First-principles data

* hexagonal ZnPd$_{3}$ [P-6m2, No. 187], same cell size and shape as Cu$_{3}$Zn: optB86b-vdW D(E) averaged from about 0.2 eV below to about 0.2 eV above E$_{F}$ 0.754 states/eV per atom, Fermi-surface average of v$_{F}$ 4.630 10⁵ m/s
* cubic IrMoVTa [F-43m, No. 216]: SCAN D(E) averaged from about 0.2 eV below to about 0.2 eV above E$_{F}$ 0.810 states/eV per atom, Fermi-surface average of v$_{F}$ 3.363 10⁵ m/s
* rhombohedral InZnPtBa [R3m, No. 160]: BLYP D(E) averaged from about 0.2 eV below to about 0.2 eV above E$_{F}$ 0.462 states/eV per atom, Fermi-surface average of v$_{F}$ 5.101 10⁵ m/s
* orthorhombic Ga$_{5}$N$_{2}$Sb$_{3}$ [Imm2, No. 44]: HSE D(E) averaged from about 0.2 eV below to about 0.2 eV above E$_{F}$ 0.183 states/eV per atom